Computed values

At the LDA level, Y3C2Br in P-3m1 (+0.75% biaxial strain in the (0001) plane) shows an energy difference ΔE with respect to the unstrained lattice of 1.455 meV per atom and a ⟨σ_∥⟩ (tension positive) of 1.708 GPa.
At the PET-MAD-S 1.6 (machine-learned potential) level, CdZnW2O8 in P2 (+1.6% biaxial strain in the (100) plane) shows an energy difference ΔE with respect to the unstrained lattice of 3.668 meV per atom and a ⟨σ_∥⟩ (tension positive) of 3.084 GPa.
At the SevenNet-0 (machine-learned potential) level, TiSe2O6 in P21/c (-1.5% biaxial strain in the (100) plane) shows an energy difference ΔE with respect to the unstrained lattice of 0.966 meV per atom and a ⟨σ_∥⟩ (tension positive) of -0.731 GPa.
According to PBE, SnSi2 in P3m1 (-1.2% biaxial strain in the (0001) plane) (remark: doubtful) has an energy difference ΔE with respect to the unstrained lattice of 3.374 meV per atom.
At the EAM (force field) level, Fe2PtNi5 in Pmmm (-3% biaxial strain in the (001) plane, other dimensions held) shows an energy difference ΔE with respect to the unstrained lattice of 25.93 meV per atom and a ⟨σ_∥⟩ (tension positive) of -13.17 GPa.
At the PBEsol level, Heusler LiIrGa2 (+3% biaxial strain in the (001) plane) (remark: doubtful) shows an energy difference ΔE with respect to the unstrained lattice of 6.111 meV per atom.
At the PBEsol level, NbSi7C8 in P3m1 (+3% biaxial strain in the (0001) plane) shows an energy difference ΔE with respect to the unstrained lattice of 31.17 meV per atom and a ⟨σ_∥⟩ (tension positive) of 14.62 GPa.
At the GFN1-xTB (tight binding) level, BAs in P63/mmc (+1% biaxial strain in the (0001) plane) shows an energy difference ΔE with respect to the unstrained lattice of 5.734 meV per atom and a ⟨σ_∥⟩ (tension positive) of 5.225 GPa.
At the PBE+D3 level, CaMgAsI in Pmm2 (+0.5% biaxial strain in the (001) plane) shows an energy difference ΔE with respect to the unstrained lattice of 0.138 meV per atom and a ⟨σ_∥⟩ (tension positive) of 0.135 GPa.
According to SevenNet-l3i5 (machine-learned potential), Ta2Nb4C3 in P-3m1 (-0.75% uniaxial strain along [1-100]) has an energy difference ΔE with respect to the unstrained lattice of 0.609 meV per atom and a uniaxial stress (+ tensile, − compressive) of -1.810 GPa.
At the MACE-MPA-0 (machine-learned potential) level, nickel tin antimonide (Ni3Sn2Sb2) in C2/m (+3% uniaxial strain along [001]) shows an energy difference ΔE with respect to the unstrained lattice of 4.021 meV per atom and a uniaxial stress (+ tensile, − compressive) of 2.225 GPa.
According to PBE, Ge3Si3N8 in C2 (-1% biaxial strain in the (010) plane) has an energy difference ΔE with respect to the unstrained lattice of 2.128 meV per atom and a ⟨σ_∥⟩ (tension positive) of -3.064 GPa.
At the PET-OMat-S (machine-learned potential) level, strontium nickel tin hydride (SrNiSnH) in P4/nmm (+2.4% biaxial strain in the (100) plane) shows an energy difference ΔE with respect to the unstrained lattice of 4.663 meV per atom and a ⟨σ_∥⟩ (tension positive) of 1.632 GPa.
According to PBE, sodium gold telluride (NaAuTe) in P6_3/mmc (-0.5% uniaxial strain along [0001]) has an energy difference ΔE with respect to the unstrained lattice of 0.093 meV per atom and a uniaxial stress (+ tensile, − compressive) of -0.119 GPa.
According to LDA, Cd3S2Te in P3m1 (-3% biaxial strain in the (0001) plane, other dimensions held) has an energy difference ΔE with respect to the unstrained lattice of 22.25 meV per atom and a ⟨σ_∥⟩ (tension positive) of -4.470 GPa.
At the PET-OMat-S (machine-learned potential) level, LaYPt4Ga4 intermetallic in P4mm (-1% biaxial strain in the (001) plane) shows an energy difference ΔE with respect to the unstrained lattice of 0.871 meV per atom and a ⟨σ_∥⟩ (tension positive) of -0.791 GPa.
According to PET-OMat-S+D3(BJ) (machine-learned potential), TiGeO4 in Cmmm (-1.6% biaxial strain in the (001) plane) has an energy difference ΔE with respect to the unstrained lattice of 6.000 meV per atom and a ⟨σ_∥⟩ (tension positive) of -6.189 GPa.
At the PBE+D3(BJ) level, NbPBr in P-6m2 (+1.5% biaxial strain in the (0001) plane) shows an energy difference ΔE with respect to the unstrained lattice of 2.362 meV per atom and a ⟨σ_∥⟩ (tension positive) of 1.492 GPa.
At the GFN1-xTB (tight binding) level, hcp titanium (-0.8% biaxial strain in the (10-10) plane) shows an energy difference ΔE with respect to the unstrained lattice of 1.327 meV per atom and a ⟨σ_∥⟩ (tension positive) of -1.957 GPa.
At the rev-vdW-DF2 level, WMoSTe3 in P3m1 (-2% uniaxial strain along [11-20]) shows an energy difference ΔE with respect to the unstrained lattice of 4.629 meV per atom and a uniaxial stress (+ tensile, − compressive) of -3.182 GPa.
According to PET-OMat-S (machine-learned potential), RuNiAl2 intermetallic in P4/mmm (-2% biaxial strain in the (001) plane) has an energy difference ΔE with respect to the unstrained lattice of 9.652 meV per atom and a ⟨σ_∥⟩ (tension positive) of -6.045 GPa.
According to SevenNet-0 (machine-learned potential), cobalt platinum nickel silicide (CoPt2Ni2Si4) in P3m1 (+1% uniaxial strain along [0001], other dimensions held) has an energy difference ΔE with respect to the unstrained lattice of 0.982 meV per atom and a uniaxial stress (+ tensile, − compressive) of 2.201 GPa.
According to PBEsol, magnesium zinc oxide (MgZn2O3) in Imm2 (+5.4% shear strain between [001] and [100]) has an energy difference ΔE with respect to the unstrained lattice of 7.021 meV per atom and a τ of 3.537 GPa.
According to PET-OMAD-S (machine-learned potential), cesium thallium bromide (CsTlBr3) in Pm-3m (-1.5% uniaxial strain along [110]) has an energy difference ΔE with respect to the unstrained lattice of 0.430 meV per atom and a uniaxial stress (+ tensile, − compressive) of -0.258 GPa.